Calculated properties

ωB97M-V//ωB97X-D3(BJ) gives gaseous IrCl (name: iridium monochloride) (remark: a ground state's spin is unsure) an energy of the relaxed anion relative to the anion at the neutral geometry of -0.16 eV.

ωB97M-V//ωB97X-D3(BJ) predicts that gaseous Ta(OH) (name: hydroxotantalum) has an energy of the relaxed anion relative to the anion at the neutral geometry of -0.27 eV.

ωB97M-V//ωB97X-D3(BJ) predicts that gaseous Ru(tBu-dad) (name: (1,4-di-tert-butyl-1,4-diazabutadiene)ruthenium) (remark: a ground state's spin is unsure) has an energy of the relaxed anion relative to the anion at the neutral geometry of -0.09 eV.

ωB97M-V//ωB97X-D3(BJ) predicts that gaseous MoCl5(NHMe) (name: pentachloro(methylamido)molybdenum) has an energy of the relaxed anion relative to the anion at the neutral geometry of -0.29 eV.

ωB97M-V//ωB97X-D3(BJ) gives gaseous Ni(dmamp) (name: (1-dimethylamino-2-methyl-2-propoxo)nickel) (remark: a ground state's spin is unsure) an energy of the relaxed anion relative to the anion at the neutral geometry of -0.15 eV.

ωB97M-V//ωB97X-D3(BJ) predicts that gaseous CoI(CO) (name: carbonyliodocobalt) (remark: spin-contaminated) has an energy of the relaxed anion relative to the anion at the neutral geometry of -0.28 eV.

ωB97M-V//ωB97X-D3(BJ) predicts that gaseous Rh(acac)2 (name: bis(acetylacetonato)rhodium) has an energy of the relaxed anion relative to the anion at the neutral geometry of -0.04 eV.

ωB97M-V//ωB97X-D3(BJ) predicts that gaseous WOCl4(SMe2) (name: tetrachloro(dimethyl sulfide)oxotungsten) has an energy of the relaxed anion relative to the anion at the neutral geometry of -0.27 eV.

ωB97M-V//ωB97X-D3(BJ) gives gaseous Ti(NH2)(NMe2) (name: amido(dimethylamido)titanium) (remark: a structure keeps a stray imaginary mode; spin-contaminated) an energy of the relaxed anion relative to the anion at the neutral geometry of -0.09 eV.

ωB97M-V//ωB97X-D3(BJ) predicts that gaseous MnCp(OH) (name: (cyclopentadienyl)(hydroxo)manganese) has an energy of the relaxed anion relative to the anion at the neutral geometry of -0.18 eV.

ωB97M-V//ωB97X-D3(BJ) gives gaseous In(NMe2) (name: (dimethylamido)indium) (remark: more diffuse functions might bind the anion more) an energy of the relaxed anion relative to the anion at the neutral geometry of -0.05 eV.

ωB97M-V//ωB97X-D3(BJ) gives gaseous Mo(iPr)F5 (name: pentafluoro(isopropyl)molybdenum) an energy of the relaxed anion relative to the anion at the neutral geometry of -0.49 eV.

ωB97M-V//ωB97X-D3(BJ) predicts that gaseous TiHF (name: fluorohydridotitanium) (remark: a ground state's spin is unsure; spin-contaminated) has an energy of the relaxed anion relative to the anion at the neutral geometry of -0.01 eV.

ωB97M-V//ωB97X-D3(BJ) predicts that gaseous GaF3(CO) (name: carbonyltrifluorogallium) has an energy of the relaxed anion relative to the anion at the neutral geometry of -1.53 eV.

ωB97M-V//ωB97X-D3(BJ) gives gaseous Sn(CH2tBu)Cl3 (name: trichloro(neopentyl)tin) an energy of the relaxed anion relative to the anion at the neutral geometry of -1.49 eV.

ωB97M-V//ωB97X-D3(BJ) predicts that gaseous Rh(NMe2) (name: (dimethylamido)rhodium) (remark: spin-contaminated) has an energy of the relaxed anion relative to the anion at the neutral geometry of -0.04 eV.